Simulation summary

The sulfur–vacancy complex (S_{O}–v_{O}) in α-quartz silica in P3₂21 (net spin 1 μB at charge +1 and 0 μB at charge 0, in a metastable form at charge 0) was studied in HSE06 hybrid DFT (remark: one charge is never the lowest (negative U); such values missed their lab check), where its relaxation energy in charge state +1, from the equilibrium geometry of charge state 0 equals 1.42 eV, its Huang–Rhys factor S for relaxation in charge state +1 from the geometry of charge state 0 equals 33, its effective vibrational quantum ħΩ at charge +1 along the generalized coordinate Q between charge states +1 and 0 equals 35 meV, its relaxation energy in charge state 0, from the equilibrium geometry of charge state +1 equals 1.48 eV, its Huang–Rhys factor S for relaxation in charge state 0 from the geometry of charge state +1 equals 33 and its effective vibrational quantum ħΩ at charge 0 along the generalized coordinate Q between charge states +1 and 0 equals 38 meV.
Within r2SCAN meta-GGA, interstitial Hf in monoclinic HfO2 in P21/c (net spin 1 μB at charge +1 and 0 μB at charge 0, in a metastable form at charge +1) (remark: such values missed their lab check) is found to have a relaxation energy in charge state +1, from the equilibrium geometry of charge state 0 of 0.70 eV, a Huang–Rhys factor S for relaxation in charge state +1 from the geometry of charge state 0 of 24, an effective vibrational quantum ħΩ at charge +1 along the generalized coordinate Q between charge states +1 and 0 of 21 meV, a relaxation energy in charge state 0, from the equilibrium geometry of charge state +1 of 0.65 eV, a Huang–Rhys factor S for relaxation in charge state 0 from the geometry of charge state +1 of 21 and an effective vibrational quantum ħΩ at charge 0 along the generalized coordinate Q between charge states +1 and 0 of 21 meV.
A carbon divacancy (v_{C}–v_{C}) in 4H-silicon carbide (on the hexagonal site of C and the quasi-cubic site of C, net spin 1 μB at charge +3 and 0 μB at charge +2) was studied in HSE06 hybrid DFT (remark: the pair isn't bound at some charges; such values missed their lab check), where its relaxation energy in charge state +3, from the equilibrium geometry of charge state +2 equals 0.63 eV and its relaxation energy in charge state +2, from the equilibrium geometry of charge state +3 equals 0.60 eV.
P on Si's site in beta-Si3N4 in P63/m (net spin 0 μB at charge -1 and 1 μB at charge -2) was studied in HSE06 hybrid DFT (remark: it has rearranged away from the named sites; one charge is never the lowest (negative U); from an extrapolated curve; such values missed their lab check), where its relaxation energy in charge state -2, from the equilibrium geometry of charge state -1 equals 1.54 eV and its Huang–Rhys factor S for relaxation in charge state -2 from the geometry of charge state -1 equals 38.
A gallium-on-nitrogen antisite defect (Ga_{N}) in wurtzite gallium nitride in P6₃mc (net spin 3 μB at charge +1 and 2 μB at charge 0) was studied in r2SCAN meta-GGA (remark: such values missed their lab check), where its relaxation energy in charge state +1, from the equilibrium geometry of charge state 0 equals 0.51 eV, its Huang–Rhys factor S for relaxation in charge state +1 from the geometry of charge state 0 equals 14, its effective vibrational quantum ħΩ at charge +1 along the generalized coordinate Q between charge states +1 and 0 equals 31 meV, its relaxation energy in charge state 0, from the equilibrium geometry of charge state +1 equals 0.53 eV, its Huang–Rhys factor S for relaxation in charge state 0 from the geometry of charge state +1 equals 13 and its effective vibrational quantum ħΩ at charge 0 along the generalized coordinate Q between charge states +1 and 0 equals 33 meV.
Within DD-r²SCAN, the vacancy–hydrogen complex (v_{O}–Hᵢ) in IGZO in P2/m (with its cations ordered, on the O site with 3 In + 1 Zn neighbours at a mean 2.12 Å, net spin 1 μB at charge +2 and 0 μB at charge +1, in a metastable form at charge +1) (remark: one charge is never the lowest (negative U); the pair isn't bound at some charges; such values missed their lab check) is found to have a relaxation energy in charge state +2, from the equilibrium geometry of charge state +1 of 1.39 eV and a relaxation energy in charge state +1, from the equilibrium geometry of charge state +2 of 0.94 eV.
Within HSE06 hybrid DFT, a silicon divacancy (v_{Si}–v_{Si}) in zinc blende SiGe in F-43m (an ordered alloy, net spin 1 μB at charge +1 and 0 μB at charge 0) (remark: the same atoms are lower as another defect; it has rearranged away from the named sites; the spin is unsure; may be a broken-symmetry spin state; such values missed their lab check) is found to have a relaxation energy in charge state +1, from the equilibrium geometry of charge state 0 of 0.08 eV, a Huang–Rhys factor S for relaxation in charge state +1 from the geometry of charge state 0 of 7.0, an effective vibrational quantum ħΩ at charge +1 along the generalized coordinate Q between charge states +1 and 0 of 11 meV, a relaxation energy in charge state 0, from the equilibrium geometry of charge state +1 of 0.14 eV, a Huang–Rhys factor S for relaxation in charge state 0 from the geometry of charge state +1 of 11 and an effective vibrational quantum ħΩ at charge 0 along the generalized coordinate Q between charge states +1 and 0 of 13 meV.
Within r2SCAN meta-GGA, Br on O's site in alpha-Al2O3 in R-3c (net spin 0 μB at charge +1 and 1 μB at charge 0) (remark: one charge is never the lowest (negative U); one charge would lose its carrier to a band; such values missed their lab check) is found to have a relaxation energy in charge state +1, from the equilibrium geometry of charge state 0 of 3.11 eV.